DFT results

With HSE06 with spin-orbit coupling where it matters, at 300 K, we obtain for β-arsenic telluride (R-3m) an electron density-of-states effective mass (HSE06) of 0.37 mₑ. Calculations on ZnSi₇P₂ (P-4m2) with HSE06 with spin-orbit coupling where it matters, at 300 K yield an electron density-of-states effective mass (HSE06) of 0.50 mₑ. Calculations on CaPtTe2Cl2 (P-3m1) with HSE yield an electron density-of-states effective mass (HSE06) of 4.64 mₑ, a Nv*K* (electrons, HSE06) of 24.9, a HSE06 conduction-band effective mass in the light-mass direction of 0.36 mₑ, a HSE06 conduction-band effective mass in the heavy-mass direction of 35.17 mₑ, a minimum same-k energy spacing from the lowest conduction band to the next near the conduction band minimum in HSE06 of 0.54 eV and an assured Fermi surface complexity factor for electrons from HSE06 of 13.7. Calculations on magnesium arsenide (Fdd2) (carriers: both) with HSE06 with spin-orbit coupling where it matters, at 300 K yield an electron density-of-states effective mass (HSE06) of 0.45 mₑ and a hole density-of-states effective mass (HSE06) of 0.55 mₑ. Calculations on HgB₂Se₂ (R-3m) with HSE06 with spin-orbit coupling where it matters, at 300 K yield an electron density-of-states effective mass (HSE06) of 0.40 mₑ. With HSE06 with spin-orbit coupling where it matters, at 300 K, we obtain for Hf₃O₂S₄ (C2/m) (carriers: electrons) an electron density-of-states effective mass (HSE06) of 2.21 mₑ. With HSE06 with spin-orbit coupling where it matters, at 300 K, we obtain for ordered CdTe₀.₅S₀.₅ (P-4m2) (carriers: both) an electron density-of-states effective mass (HSE06) of 0.12 mₑ and a hole density-of-states effective mass (HSE06) of 0.68 mₑ. With HSE06 with spin-orbit coupling where it matters, at 300 K, we obtain for ZnSnO2 (Cmc21) an electron density-of-states effective mass (HSE06) of 0.82 mₑ.